Calculated properties

crystal	symmetry	system	method	vacuum work function [eV]
trigonal Nb4V2C3	P31m	(10-10) face, 13.7 Å thick layer	r2SCAN	3.39